Calculated properties

We ran DFT-HSE06 on Sn3Zn3Se5Te (space group P4mm, no. 99) and found that its near-Fermi-level density of states (DOS, window half-width ≈ 0.4 eV) is 0.131 states/eV per atom. When HfCoGe (space group Pnma, no. 62) is calculated with N12, the near-Fermi-level density of states (DOS, window half-width ≈ 0.4 eV) is 0.719 states/eV per atom. We ran DFT-HSE06 on Sn3S5Se (space group R3, no. 146) and found that its theoretical lowest direct bandgap is 2.230 eV. We ran DFT-HSE06 on TiMoTaC3 (space group P3m1, no. 156) (uniaxial [0001] strain of -3%, laterally clamped) and found that its near-Fermi-level density of states (DOS, window half-width ≈ 0.2 eV) is 0.253 states/eV per atom. We ran DFT-HSE06 on RbCuF6 (space group R-3, no. 148) and found that its average volume per atom is 16 Å3/atom. When CsCrSe2 (space group R-3m) is calculated with PET-OMat-S (machine-learned potential), the lowest zone-centre optic mode frequency (negative when imaginary) is 54.52 cm^-1. When LiCoC4O4 (space group I-4m2, no. 119) is calculated with DFT-HSE06, the enthalpy of formation is -0.7 eV per atom. When AgCu7 (space group R-3m, no. 166) is calculated with DFT-r2SCAN, the near-Fermi-level density of states (DOS, window half-width ≈ 0.2 eV) is 0.280 states/eV per atom. We ran DFT-r2SCAN on β-PtAl and found that its ρ_calc is 12.80 g/cm3, its nearest-neighbor distance averaged over all atoms is 2.655 Å, its unit-cell edge length a is 3.066 Å and its average distance from the Pt site to its 8 nearest neighbors is 2.655 Å. Measurements on PtAl (P213) find a density of 12.8 g/cm³ (X-ray). We ran DFT-PBEsol on NbCo3Ge2 (space group P4/mmm, no. 123) and found that its spectral reflectance at 589 nm is 54.94 %, its refractive index at a wavelength of 589 nm is 3.372, its extinction coefficient at 589 nm is 3.290, its refractive index at a wavelength of 193 nm is 1.801 and its extinction coefficient at 193 nm is 2.991. When Ba2SrScO6 (space group Fm-3m, no. 225) (at 8 GPa) is calculated with DFT-PBEsol, the average volume per atom is 15 Å3/atom. We ran DFT-PBEsol on MgZnGe (space group P63/mmc, no. 194) (remark: without LO-TO splitting) and found that its ω_max(Γ) is 247 cm^-1. When MgO (space group Pm-3m) (at 16 GPa) is calculated with DFT-r2SCAN, the conduction-band effective mass is 0.34 mₑ. We ran PET-MAD-S 1.6 (machine-learned potential) on Ag2Pt2Ga (space group Immm, no. 71) and found that its enthalpy of formation is -0.2 eV per atom. When TlGaSSe (space group P3m1, no. 156) (uniaxial [1-100] strain of +1.5%) is calculated with B1WC, the theoretical lowest direct bandgap is 0.919 eV. We ran DFT-HSE06 on ditantalum pentoxide (Ta2O5) (space group C2/m, no. 12) (uniaxial [100] strain of +2.4%, laterally clamped) and found that its theoretical band gap is 4.5 eV. In the lab, unstrained Ta2O5 (phase not stated) shows a band gap of 4.2 eV (300 K).